Simulation summary

TiPd4Al3 in R-3m was studied in r²SCAN, where its average partial charge on titanium by Bader partitioning equals 1.52 e, its average partial charge on palladium by Bader partitioning equals -1.65 e and its average partial charge on aluminum by Bader partitioning equals 1.69 e.
tetragonal HfNi4B4 in P42/nmc, tetragonal was studied in r²SCAN, where its average partial charge on hafnium by Bader partitioning equals 1.94 e, its average partial charge on nickel by Bader partitioning equals -0.11 e and its average partial charge on boron by Bader partitioning equals -0.38 e.
monoclinic C12H11N3O4 in P21, monoclinic was studied in r2SCAN+rVV10, where its average partial charge on carbon by Bader partitioning equals 0.29 e, its average partial charge on hydrogen by Bader partitioning equals 0.22 e, its average partial charge on oxygen by Bader partitioning equals -0.89 e and its average partial charge on nitrogen by Bader partitioning equals -0.80 e.
Within r2SCAN+rVV10, monoclinic barium diselenide (BaSe2) in Cm, monoclinic is found to have an average partial charge on barium by Bader partitioning of 1.44 e and an average partial charge on selenium by Bader partitioning of -0.72 e.
Within r²SCAN, Ag2TeO3 in P21/c is found to have an average partial charge on silver by Bader partitioning of 0.65 e, an average partial charge on tellurium by Bader partitioning of 2.26 e and an average partial charge on oxygen by Bader partitioning of -1.19 e.
rhombohedral RbIF2 in R-3m, rhombohedral was studied in r²SCAN, where its average partial charge on rubidium by Bader partitioning equals 0.92 e, its average partial charge on iodine by Bader partitioning equals 0.55 e and its average partial charge on fluorine by Bader partitioning equals -0.74 e.
Within r²SCAN, orthorhombic Ti2FeB2 in Cmmm, orthorhombic is found to have an average partial charge on titanium by Bader partitioning of 1.45 e, an average partial charge on iron by Bader partitioning of -0.76 e and an average partial charge on boron by Bader partitioning of -1.07 e.
monoclinic PdAu8Zn2 in C2/m, monoclinic was studied in r²SCAN, where its average partial charge on palladium by Bader partitioning equals 0.06 e, its average partial charge on gold by Bader partitioning equals -0.18 e and its average partial charge on zinc by Bader partitioning equals 0.70 e.